First-principles data

SnAu2GeAs2 in P1 was studied in DFT-PBEsol, where its enthalpy of formation equals -0.06 eV/atom.
Within BEEF-vdW, LuLaZnSiO6 in R3 is found to have an enthalpy of formation of -2.84 eV/atom.
Within DFT (r2SCAN), ZrAgYS4 in Imma is found to have an enthalpy of formation of -1.71 eV/atom.
Sn3PbTe2Se2 in Cmmm was studied in optB88-vdW, where its enthalpy of formation equals -0.39 eV/atom.
Cd2MgSeTe2 in Imm2 was studied in DFT (r2SCAN), where its enthalpy of formation equals -0.81 eV/atom.
Ni3PtCa2 in R-3m was studied in DFT (LDA), where its enthalpy of formation equals -0.48 eV/atom.
ZnCd2CaTe4 in I-4 was studied in MS-B86bl, where its enthalpy of formation equals -0.67 eV/atom.
Y4CS2 in Cmmm was studied in hybrid DFT (HSE06), where its enthalpy of formation equals -1.51 eV/atom.
Within rev-vdW-DF2, NbMgSb in P4/nmm is found to have an enthalpy of formation of -0.26 eV/atom.
CuNiZrSi2 in I-4m2 was studied in DFT (r2SCAN), where its enthalpy of formation equals -0.70 eV/atom.
alpha-quartz SiO2 in P3221 was studied in SCAN+rVV10, where its enthalpy of formation equals -3.11 eV/atom. In the lab, it shows a formation enthalpy of -910.9 kJ/mol (low quartz (α-quartz), 298 K).
Within DFT-PBEsol, SnNi6V in P4/mmm is found to have an enthalpy of formation of -0.24 eV/atom.
Within rev-vdW-DF2, Zn3Zr in Pm-3m (remark: doubtful: it includes the strain energy of another functional's geometry) is found to have an enthalpy of formation of -0.27 eV/atom.
PtPd5Fe2 in I4/mmm was studied in DFT (r2SCAN), where its enthalpy of formation equals -0.19 eV/atom.
Within DFT-PBEsol, La3N2S in P-3m1 is found to have an enthalpy of formation of -1.70 eV/atom.
Au2Hf in I4/mmm was studied in TPSS (remark: doubtful: it includes the strain energy of another functional's geometry), where its enthalpy of formation equals -0.57 eV/atom.
NbTiZr4N6 in P3m1 was studied in hybrid DFT (HSE06) (remark: doubtful: it includes the strain energy of another functional's geometry), where its enthalpy of formation equals -1.68 eV/atom.
Ag2MgGeS4 in I-4 was studied in MACE-MPA-0 (machine-learned potential), where its enthalpy of formation equals -0.54 eV/atom.
ZnAl2Te4 (zinc aluminum telluride) in P4/nbm was studied in MACE-MPA-0 (machine-learned potential), where its enthalpy of formation equals -0.22 eV/atom.
NiIrLaCa in Amm2 was studied in optB88-vdW (remark: doubtful: it includes the strain energy of another functional's geometry), where its enthalpy of formation equals -0.45 eV/atom.
Within r²SCAN+SOC, InZrTi in I4mm is found to have an enthalpy of formation of -0.25 eV/atom.
Within hybrid DFT (HSE06), RhPtAs in F-43m (remark: doubtful: it includes the strain energy of another functional's geometry) is found to have an enthalpy of formation of -0.50 eV/atom.
Within DFT (r2SCAN), IrTa in Pnma is found to have an enthalpy of formation of -0.63 eV/atom.
Within r²SCAN-L, AgLiTe in Cmme is found to have an enthalpy of formation of -0.56 eV/atom.